First-principles data

| Compound | Symmetry | System | Functional | Remark | Result |
|---|---|---|---|---|---|
| AgInSeO<sub>5</sub> | No. 15 | - | DFT (PBEsol) | doubtful | calculated maximum gap around the Fermi energy 0.426 eV |
| InAl<sub>3</sub>PAs<sub>3</sub> | No. 156 | sulfur substituting for phosphorus (next to 3 Al and 1 In), 1-in-6 replacement | DFT (r2SCAN) | doubtful | calculated maximum gap around the Fermi energy 0.954 eV |
| Na<sub>2</sub>NiPbO<sub>4</sub> | No. 10 | neutral antisite lead on the nickel sublattice, supercell size: 32 atoms | r²SCAN+rVV10 | - | calculated maximum gap around the Fermi energy 0.414 eV; calculated energy gap between occupied and unoccupied states 0.414 eV |
| Al3B3P4As2 | Cm | neutral As vacancy (4-fold site), 48-atom cell | HISS | - | calculated maximum gap around the Fermi energy 1.265 eV; calculated energy gap between occupied and unoccupied states 1.265 eV; total spin moment m<sub>s</sub> of the cell 1 μ_B; highest spin moment of any atom 0.327 μ_B |